PET-MAD-S 1.6 (machine-learned potential) run on ordered Ga0.5Al0.5Bi [I-42d] finished: bulk elastic modulus = 44 GPa
GFN1-xTB (tight binding) run on ordered ZrS1.5Se0.5 [P3m1] (remark: doubtful: it relaxed to a cell whose proportions differ from the given one's by over 8%) finished: bulk elastic modulus = 52 GPa
DFT-PBEsol run on NiCu3In2 [P-3m1] finished: bulk elastic modulus = 133 GPa
PET-MAD-S 1.6 (machine-learned potential) run on Cd3ZnSe3Te [Pm] finished: bulk elastic modulus = 47 GPa
DFT (r2SCAN) run on Sc7In [Fm-3m] finished: bulk elastic modulus = 58 GPa
PET-OMat-S (machine-learned potential) run on Ti2HfBi [P4/mmm] finished: bulk elastic modulus = 99 GPa
DFT-PBEsol run on Ca3BPO3 [P63/mmc] finished: bulk elastic modulus = 70 GPa
DFT-PBEsol run on BaAgAl [P4/nmm] finished: bulk elastic modulus = 28 GPa
DFT-PBEsol run on HfRh2Fe [P4/mmm] (remark: not the ground state) finished: bulk elastic modulus = 196 GPa
DFT-PBEsol run on Sr2ZnO2Br2 [C2/m] finished: bulk elastic modulus = 44 GPa
MACE-MPA-0 (machine-learned potential) run on Rb2CaCl2I2 [I4/mmm] finished: bulk elastic modulus = 16 GPa
BLYP run on Rb2MgI4 [I4/mmm] finished: bulk elastic modulus = 10 GPa
PET-OMat-S+D3(BJ) (machine-learned potential) run on ordered Bi2Te0.5Se2.5 [Cm] finished: bulk elastic modulus = 35 GPa
DFT-PBEsol run on Ca2Rh3As [R-3m] finished: bulk elastic modulus = 130 GPa
DFT-PBEsol run on Ca3STe2 [I4/mmm] finished: bulk elastic modulus = 44 GPa
MACE-MPA-0 (machine-learned potential) run on ordered Hf0.75Zr0.25N [Cmmm] finished: bulk elastic modulus = 272 GPa
DFT-PBEsol run on mercuric sulfate [Pmn21] finished: bulk elastic modulus = 67 GPa
PET-OMat-S (machine-learned potential) run on W3Nb2MoRu3Ni3 [P-1] finished: bulk elastic modulus = 247 GPa
PET-OMat-S (machine-learned potential) run on Ag5SnSb [P4/mmm] (remark: doubtful: it relaxed to a cell whose proportions differ from the given one's by over 8%) finished: bulk elastic modulus = 68 GPa
DFT (r2SCAN) run on TaSn [P213] finished: bulk elastic modulus = 156 GPa
DFT-PBEsol run on RuAs4 [P-1] finished: bulk elastic modulus = 121 GPa
DFT-PBEsol run on TiMoRu6 [P4/mmm] finished: bulk elastic modulus = 297 GPa
PET-OMat-S (machine-learned potential) run on RuCd2 [I4/mcm] finished: bulk elastic modulus = 81 GPa
PET-MAD-S 1.6 (machine-learned potential) run on ordered In0.8Ga0.2Sb [I-4] finished: bulk elastic modulus = 44 GPa